{"compound": "wurtzite AlN", "space_group": "P63mc", "system": "Ca on Al's site next to S on N's site, charge +1, spin 1/2, about Cs symmetry, nucleus: N with 3 Al at 1.83 to 1.85 Å and 1 Ca at 2.16 Å, 3.78 Å from the atom with the most spin, mean of 2 alike", "method": "r²SCAN on HSE06 geometries", "¹⁴N quadrupole coupling constant e²qQ/h [MHz]": -0.97, "Voronoi spin population of the atom [electrons]": 0.044}
{"compound": "gallium mononitride", "system": "substitutional Ca impurity at the Ga site, charge 0, spin 1/2, about Cs symmetry, nucleus: N with 3 Ga at 1.96 to 1.98 Å and 1 Ca at 2.26 Å, with the most spin", "method": "r²SCAN on HSE06 geometries", "¹⁴N quadrupole coupling constant e²qQ/h [MHz]": 2.57, "Voronoi spin population of the atom [electrons]": 0.622}
{"compound": "zinc monoxide", "system": "defect pair of a substitutional N impurity at the O site and a substitutional Li impurity at the Zn site, charge -1, spin 1/2, about C3v symmetry, nucleus: N with 3 Zn at 1.92 to 1.93 Å and 1 Li at 2.32 Å, part of the defect and with the most spin", "method": "r²SCAN on HSE06 geometries", "¹⁴N quadrupole coupling constant e²qQ/h [MHz]": 5.05, "Voronoi spin population of the atom [electrons]": 0.818}
{"compound": "beta-gallium sesquioxide", "system": "defect pair of a substitutional Zn impurity at the Ga site and a substitutional N impurity at the O site, charge +2, spin 1, on the Ga site with 4 O at a mean 1.84 Å and the O site with 3 Ga at a mean 1.91 Å, about C1 symmetry, nucleus: N with 1 O at 1.27 Å and 1 Zn at 2.20 Å, part of the defect and with the most spin", "method": "r²SCAN on HSE06 geometries", "remark": "the ground state is unsure", "¹⁴N quadrupole coupling constant e²qQ/h [MHz]": 2.28, "Voronoi spin population of the atom [electrons]": 1.291}
{"compound": "BN", "space_group": "F-43m", "system": "C on N's site next to S on N's site, charge +1, spin 1/2, about Cs symmetry, nucleus: N with 4 B at 1.55 to 1.58 Å, 2.56 Å from the atom with the most spin", "method": "r²SCAN on HSE06 geometries", "¹⁴N quadrupole coupling constant e²qQ/h [MHz]": 0.48, "Voronoi spin population of the atom [electrons]": 0.062}
{"compound": "hafnium(IV) silicate", "space_group": "I4_1/amd, no. 141", "system": "defect pair of a substitutional N impurity at the O site and a substitutional B impurity at the Si site, charge -1, spin 1/2, about Cs symmetry, nucleus: N with 1 B at 1.55 Å and 2 Hf at 2.18 to 2.24 Å, part of the defect and with the most spin", "method": "r²SCAN on HSE06 geometries", "¹⁴N quadrupole coupling constant e²qQ/h [MHz]": 5.83, "Voronoi spin population of the atom [electrons]": 0.861}